Simulation summary

The Cu(i)–Y(Hf) complex in baddeleyite-type hafnium oxide (charge +1, spin 1/2, about C1 symmetry, nucleus: Y with 7 O at 2.16 to 2.34 Å, part of the defect, 3.0 Å from the atom with the most spin) was studied in r2SCAN on HSE06 geometries, where its net spin on the atom (in its Voronoi cell) equals -0.002 electrons.